Simulation summary

Q: What does r²SCAN give for ErMo2SbO9 [C2/c]?
A: The volume per atom is 15.3 Å3/atom.

Q: What does r2SCAN+rVV10 give for monoclinic MnSb$_4$Se$_7$ [C2/m, no. 12]?
A: The volume per atom is 26.5 Å3/atom.